Calculated properties

Experiment gives unstrained MgAl2O4 (Fd-3m) an electronic permittivity of 3 (square of refractive index). Experiment gives unstrained MgAl2O4 (spinel, Fd-3m) a refractive index of 1.72 (visible light). When magnesium aluminium oxide spinel (-1% [110] uniaxial strain) is calculated with r2SCAN, the lowest optical phonon at the zone centre (negative if imaginary) is 262.2 cm⁻¹, the mean electronic relative permittivity is 2.900 and the long-wavelength refractive index (mean over directions) is 1.703.
When 1T-ZrTe2 in P-3m1 (+2% uniaxial strain along [11-20]) is calculated with LDA, the lowest optical phonon at the zone centre (negative if imaginary) is 103.7 cm⁻¹.
When Cd2OS in P3m1 (at 1.5 GPa) is calculated with PBEsol, the lowest optical phonon at the zone centre (negative if imaginary) is 36.95 cm⁻¹.
When GaBNAs in Pmc21 is calculated with PBEsol, the lowest optical phonon at the zone centre (negative if imaginary) is 91.83 cm⁻¹.
We ran LDA on ZrGa2 in #191 and found that its lowest optical phonon at the zone centre (negative if imaginary) is -32.25 cm⁻¹.
When Na3BrF2 in #164 is calculated with PBEsol, the lowest optical phonon at the zone centre (negative if imaginary) is 83.43 cm⁻¹.
When V4Rh in #87 (lattice fixed to that of Ta4Rh) is calculated with r2SCAN, the lowest optical phonon at the zone centre (negative if imaginary) is 71.36 cm⁻¹.
We ran PET-OMAD-S (machine-learned potential) on Na2InPb in F-43m and found that its lowest optical phonon at the zone centre (negative if imaginary) is 69.82 cm⁻¹.
When Ag2ZnSnS4 in Pc (+1.5% biaxial strain in the (001) plane) is calculated with r2SCAN, the lowest optical phonon at the zone centre (negative if imaginary) is 36.16 cm⁻¹.
When Ti4AsSiN2 in P-6m2 is calculated with PBEsol, the lowest optical phonon at the zone centre (negative if imaginary) is 132.5 cm⁻¹, the resistivity from phonons at 300 K (in the basal plane) is 19.19 μΩ cm, the resistivity from phonons at 300 K (along c) is 49.21 μΩ cm, the electron-phonon coupling constant λ is 0.328 and the electrons' mean free path at 300 K is 6.393 nm.
When TiWCoCu in #47 (+1% [001] uniaxial strain) is calculated with r2SCAN, the lowest optical phonon at the zone centre (negative if imaginary) is 136.6 cm⁻¹.
We ran PBEsol on Cs3O4F in #139 and found that its lowest optical phonon at the zone centre (negative if imaginary) is 26.25 cm⁻¹.